First-principles data

Formula; Symmetry; System; Theory; Remark; Result
Ba2Mg17; R-3m; r2SCAN structure; PBEsol + Boltzmann transport with a constant relaxation time; the same calculation in r2SCAN missed its lab check on Hall coefficients for a constant mean free path; "low-field Hall coefficient R_0 for H ∥ a at T = 295 K 1.60 ×10⁻¹⁰ m³/C; weak-field ordinary Hall constant at 295 K for a c-axis field (positive if hole-like) 8.18 ×10⁻¹⁰ m³/C; direction-averaged ordinary low-field Hall coefficient R_H at 295 K (negative for electrons) 3.79 ×10⁻¹⁰ m³/C"
substitutional Br at the Co site 3.8 Å below the Si-terminated CoSi2(111) surface; -; -; r2SCAN+rVV10 on rescaled rev-vdW-DF2 geometries; "the same calculation in rev-vdW-DF2 missed its lab check on pure metals; the thin clean slab is slightly more stable with its upper planes slid"; substitution energy with Br referenced to HBr(g) − ½ H2(g) and Co to ferromagnetic bulk Co 4.10 eV
free-standing (001) slab of polar orthorhombic (Pca21) HfO2 with 6 cation layers; -; c-axis polarization, 1×2 cell (52 Å²) containing 1 O vacancy and 2 Lu in place of Hf, the dopants in the outermost cation plane on the P− side, with 2 OH⁻ adsorbed on P+ and 2 H⁺ on P−; PBEsol on r2SCAN+rVV10 geometries; not checked against measurements; solution energy (taking up bixbyite Lu2O3 and giving off monoclinic HfO2) -0.247 eV per Lu
gaseous Zr(OH)2; -; name: dihydroxozirconium; ωB97M-V//ωB97X-D3(BJ); "not checked against measurements; a ground state's spin is unsure; not a one-electron transition, so may not be a spectrum's first strong band"; vertical ionization energy 6.29 eV
gas-phase adduct of Ni(CO)3 with CH3CH2I preceding oxidative addition to form Ni(C2H5)I(CO)3; -; calculated as a singlet; ωB97M-V//ωB97X-D3(BJ) (ωB97X-V for some structures); not checked against measurements; enthalpy at 298 K with respect to the infinitely separated reactants -41.2 kJ/mol
amorphous In-Ga-Zn oxide (In:Ga:Zn = 1:2:1); -; "O atom (bonded to 2 In, 1 Ga and 1 Zn; 2.88 Å from the defect) at an O vacancy holding one H (charge -1; as H on metal; the missing O was bonded to 1 Ga and 3 Zn; nearest metals Zn at 1.7 Å, Zn at 1.8 Å, Zn at 2.3 Å, Ga at 2.8 Å and In at 3.5 Å)"; r2SCAN; "such values missed their lab check; a learned potential made the glass; metals trap two of the electrons, and in HSE06 such forms are almost never as stable as charge +1; the sign means little, as η is near 1"; "NQCC C_Q for ¹⁷O -2.51 MHz; EFG asymmetry parameter η 0.97"
methylated a-SiO2 representing SiOCH, with surface densities of 2.8 nm⁻² for Si-CH3 and 1.4 nm⁻² for OH; -; "reaction O-H* + SiH2(NEt2)2 → O-SiH2(NEt2)* + HNEt2 (SiH2(NEt2)2 = bis(diethylamino)silane) at a full inhibitor layer of (dimethylamino)trimethylsilane (bound by SiMe3(NMe2) + H* → SiC3H9* + C2H7N; 0.7 per nm²), 1.45 nm² surface unit cell"; rev-vdW-DF2//r2SCAN+rVV10; "not checked against measurements; one patch of a glass that a learned potential made; the slab may have a lower form"; overall reaction energy, separated reactants to separated products -0.32 eV
gas-phase dissociative electron attachment e⁻ + iBu → Me2C=CH2 + H⁻; -; parent molecule: isobutyl radical; CCSD(T)//ωB97X-D3(BJ); not checked against measurements; thermochemical onset at 0 K 0.54 eV
the sublimation 1/2 Cu2(C14H25N2O)2(s) → CuC14H25N2O(g) (C14H25N2O has SMILES COC(=NC1CCCCC1)[N-]C1CCCCC1); -; molecular crystal, space group P21/c, 2 formula units per primitive cell; rev-vdW-DF2; "this method missed its lab check on differences between like compounds; this functional's sublimation energies depend on the pseudopotentials"; "energy of sublimation in the static-lattice approximation 337.5 kJ/mol; sublimation enthalpy ΔH_sub at 298 K 331.6 kJ/mol"
elementary step Mo(NH)Br* + H* → Mo(NH)* + HBr* on β-Mo2N(001) with mixed Mo/N termination; -; -; RPBE//rev-vdW-DF2; "this method puts whole depositions too far uphill; the program warned about an electronic state"; energy of reaction with all species adsorbed separately 2.73 eV
SiH3SiHSiH3* dissociation to SiH3SiH* and SiH3* on the silicon-terminated hexagonal MoSi2(10-11) surface; -; -; harmonic transition-state theory on RPBE//rev-vdW-DF2; "a lower path, on which other bonds change too, may exist; the barrier may be far too high, as the path may not begin at the reactant's lowest pose"; "log10(k_f/s⁻¹) at 200 °C 7.0; log10(k_f/s⁻¹) at 300 °C 7.9; log10(k_f/s⁻¹) at 400 °C 8.5"
substitutional nitrogen on the sulfur sublattice of an unsupported 2H-WS2 monolayer at 4% tensile biaxial strain; -; -; rev-vdW-DF2; -; stable charge state at midgap Fermi level 0.00 e
perovskite-type PrScO3; -; orthorhombic Pnma, fully relaxed, pseudocubic setting with a ≤ b ≤ c; LDA; the same calculation in PBEsol on the r2SCAN+rVV10 structure missed its lab check; "ε_∞,aa 4.85; ion-clamped dielectric constant along b 5.08; high-frequency relative permittivity parallel to the c axis 5.08"
bare (111)-oriented rhodium surface; -; "surface Rh atom (bonded to 9 Rh, and to N of the adsorbate; 0.1 Å above the adsorbate-free surface's top heavy atom; one of 4 alike) beside reacted Sn(NMe2)4 (split into C6H18N3Sn (on Rh) and C2H6N (on Rh)), surface concentration Γ = 1.01 nm⁻²"; r2SCAN+rVV10; other products may be lower; "d_min(Rh–Rh) 2.59 Å; Rh-Rh bond length (max) 2.77 Å; interatomic distance of the Rh-N bond (substrate to adsorbate) 2.14 Å"
one Rh atom filling a single Ti vacancy 4.7 Å beneath the Si-terminated (111) facet of TiSi2 (C54); -; lattice constants ordered a < b < c; rev-vdW-DF2; the clean surface is partly reconstructed; "vertical offset of Rh above the highest atoms of the clean substrate -4.77 Å; off-site displacement of Rh 0.08 Å; r(Rh–nearest Si) 2.51 Å; Rh Bader charge -0.76 e; greatest distance moved by a host atom 0.16 Å"
O interstitial near the amorphous SiO2/amorphous InGaZnO4 interface; -; 2.9 Å into the amorphous InGaZnO4 from interface 2, bonded to 2 O + 1 Zn at charge +2, bonded to 1 In + 1 Si + 2 Zn at charge -2; HISS; "one site in one model; its depth differs with its charge; the same calculation in HSE06 missed its lab check"; "effective Hubbard correlation energy U of the defect at charge +1 0.49 eV; effective Hubbard correlation energy U of the defect at charge 0 1.29 eV"
fluorite cerium(IV) oxide; -; Ru interstitial defect (Ru_i); DD-RSH-CAM; this charge state isn't settled; "r_min(Ru–O), charge state q = +4 2.12 Å; r_min(Ru–O), charge state q = +3 2.09 Å; r_min(Ru–O), charge state q = +2 2.11 Å"
amorphous InGaZnO4 (cooled at 3 K/ps); -; O atom (bonded to 1 In, 2 Ga and 1 Zn at 1.90 to 2.18 Å), defect-free, quenched sample 1; r2SCAN with semicore states; "such values missed their lab check; a learned potential made the glass"; NQCC C_Q for ¹⁷O -2.51 MHz
Ag_Cu substitutional defect at the (101) symmetric [010]-tilt grain boundary in θ-CuAl2; -; 1 solute atom per 0.92 nm²; PBEsol; "not checked against measurements; a lower structure of the clean boundary exists"; change in Griffith work of interfacial separation per solute atom (Rice-Wang, negative if embrittling), solute at the energetically preferred site on either fracture surface -0.52 eV
bare W(110); -; "reaction MoO2Cl2 → MoO2Cl2* (between the inhibitors) at a full inhibitor layer of acetylacetone (enol) (bound by Hacac → C5H7O2* + ½ H2; 2.7 per nm²), 1.48 nm² cell"; optB88-vdW//r2SCAN+rVV10; "not checked against measurements; the top may be a constrained point on the way into the layer"; "apparent activation energy relative to the separated reactants -0.20 eV; activation energy E_a referenced to the adsorbed state 0.49 eV"
the reaction IrO(acac)* → Ir(acac)* + O* on Ir(211); -; acac: acetylacetonate; r2SCAN+rVV10//rev-vdW-DF2; "the same calculation in rev-vdW-DF2 missed its lab check; the barrier may be too low, as DFT didn't follow the whole path"; activation barrier relative to the adsorbed reactant 0.64 eV
Ru (0001), bare; -; "reaction RuO4 → RuO3* + O* at a full inhibitor layer of hexafluoroacetylacetone (enol) (bound by Hhfac → C5HO2F6* + ½ H2; 2.5 per nm²), less one molecule per cell,, 1.57 nm² surface unit cell"; r2SCAN+rVV10; "not checked against measurements; the inhibitors move aside, over an unknown barrier"; energy of the adsorbed products relative to the separated reactants -5.17 eV
tetragonal (P42/nmc) HfO2 with In on 3.12% of the cation sites and Nb on 3.12% of the cation sites; -; stress-free, one quasi-random Hf30InNbO64 cell; HSE06 on r2SCAN+rVV10 geometries; the same calculation in r2SCAN+rVV10 missed its lab check; energy difference from the polar Pca2_1 phase, E − E(Pca2_1) 68.6 meV per formula unit
titanium monocarbide (TiC); Fm-3m, #225; cleavage along the (100) plane, cleavage across an interplanar gap of 2.16 Å, exposing Ti and C atoms on each side; RPBE on rescaled r2SCAN geometries; not checked against measurements; "relaxed W_sep (1×1 cell, total for the two surfaces) 2.84 J/m²; rigid decohesion energy (sum over both surfaces, no relaxation) 3.13 J/m²; rigid-block cohesive strength estimated at the separation of maximum traction in r2SCAN 28.0 GPa"
free-standing (112) slab of tetragonal (P42/nmc) HfO2 with 8 cation layers; -; Miller indices referred to a 3.6 × 3.6 × 5.2 Å cell, 1 HF adsorbed per 36 Å² surface cell on each side; HSE06 on r2SCAN+rVV10 geometries; not checked against measurements; ΔE_bulk of the parent phase relative to the m-phase (P21/c) 154.7 meV per cation
NbPSe; Immm, #71; r2SCAN-relaxed structure, a < b < c; HSE06 + Boltzmann transport with a constant relaxation time; "the same calculation in r2SCAN missed its lab check on Hall coefficients for a constant mean free path; a component's sign depends on the scattering that is assumed; so anisotropic that a polycrystal's value can lie far from the mean"; "low-field Hall coefficient R_0 for H ∥ a at T = 295 K 4.30 ×10⁻¹⁰ m³/C; low-field Hall coefficient R_0 for H ∥ b at T = 295 K -4.25 ×10⁻¹⁰ m³/C; weak-field ordinary Hall constant at 295 K for a c-axis field (positive if hole-like) -2.45 ×10⁻¹⁰ m³/C; direction-averaged ordinary low-field Hall coefficient R_H at 295 K (negative for electrons) -0.799 ×10⁻¹⁰ m³/C"
the gas-phase dissociative ionization e⁻ + PbH3 → PbH2 + H⁺ + 2 e⁻; -; -; PBE0-D3(BJ)//ωB97X-D3(BJ); not checked against measurements; thermochemical onset at 0 K 14.97 eV
the gas-phase dissociative electron attachment e⁻ + RuF(CO)4 → Ru(CO)4 + F⁻; -; -; r2SCAN-D4//ωB97X-D3(BJ); not checked against measurements; thermochemical onset at 0 K 0.31 eV
AlH(N(CH3)2)2 adsorbed at the Al3Sc(111) facet with mixed aluminum and scandium termination; -; -; optB88-vdW//rev-vdW-DF2; the same calculation in rev-vdW-DF2 missed its lab check; "adsorption energy ΔE_ads (exothermic negative) -2.18 eV; reaction energy to form it from solid aluminum and gaseous CH4, NH3 and H2 1.20 eV"
amorphous In-Ga-Zn-O (In:Ga:Zn = 5:1:6); -; "O atom (bonded to 3 In and 2 Zn; to 3 In and 1 Zn without the defect; 2.42 Å from the defect) at an O vacancy holding one H (charge -1; as H on metal; the missing O was bonded to 1 In and 3 Zn; nearest metals Zn at 1.6 Å, Zn at 1.8 Å, In at 2.0 Å, Zn at 2.2 Å and Zn at 3.1 Å)"; r2SCAN; "such values missed their lab check; a learned potential made the glass; it may ionize in a larger cell; metals trap two of the electrons, and in HSE06 such forms are almost never as stable as charge +1"; "NQCC C_Q for ¹⁷O -1.66 MHz; EFG asymmetry parameter η 0.68"
a shorted capacitor of polar (Pca21) HfO2 (001) between Co-ended CoSi2(001) electrodes; -; 8 cation planes thick, fluorite-type CoSi2 strained to fit the film, abrupt single-domain model, polarization counted from cubic fluorite; RPBE on r2SCAN+rVV10 geometries; "the same calculation in r2SCAN+rVV10 missed its lab check; the electrode is strained by up to 5.6%; includes any change in the interface's bonding"; change in electron barrier height on polarisation reversal (pointing away from the electrode minus towards it) -1.15 eV
elementary step CH3NH2* + * → CH3NH* + H* on Al3Ta(110) with Al termination; -; -; harmonic transition-state theory on RPBE//rev-vdW-DF2; -; "log10(k_f/s⁻¹) at 200 °C 1.9; log10(k_f/s⁻¹) at 300 °C 3.9; log10(k_f/s⁻¹) at 400 °C 5.3; log10 of the reactive sticking coefficient at 300 °C -7.9"